Simulation summary

At the DFT-r2SCAN level, Ag2PtF6 [P-3m1] shows a volume of 12.8 Å³ per atom.